Calculated properties

Within r2SCAN, cubic Al7Pt3 (111) in Im-3m is found to have a vacuum work function of 4.15 eV.

tetragonal GaMn3 (100) in I4/mmm was studied in r2SCAN, where its vacuum work function equals 4.30 eV.

Within r2SCAN, monoclinic Pd3NiSi4 (016) in P2_1/m (spin-unpolarized) is found to have a vacuum work function of 4.69 eV.

Within r2SCAN, trigonal Th2Sc3RbSe6 (01-14) in P-3m1 is found to have a vacuum work function of 2.62 eV.